Task: estimate the DFT (PBEsol) result for CaO₄S (I4₁/a, No. 88).
Answer: effective mass of electrons 1.14 m_0

Q: What does r2SCAN meta-GGA give for the Y-Hf-Sc-Zn compound Y₂HfScZn₁₂ (P6̄m2, No. 187)?
A: The formation energy from the elements is -0.30 eV per atom.